N12 gives Sb_{Mg} in MgCd2Hg2S5 in I-4m2 (site fraction 1/5) (remark: doubtful: it includes the strain energy of another functional's geometry) a substitutional energy of 3.66 eV. r²SCAN+SOC predicts that TaGe in P213 (remark: doubtful: it includes the strain energy of another functional's geometry) has an enthalpy of formation of -0.32 eV atom⁻¹. r²SCAN+D3(BJ) gives a 2D sheet of Sb2S3 in P21/m (layer number N = 1) a mean NN distance of 2.510 Å, a thickness excluding van der Waals radii of 2.950 Å, a lattice parameter along the a axis of 3.834 Å and a b of 11.83 Å. DFT (r2SCAN) predicts that Pb_{In} in InCoF6 in R-3 (site fraction 1/4) has a net spin magnetic moment per cell of 15 Bohr magnetons and a largest on-site spin moment of 3.119 Bohr magnetons.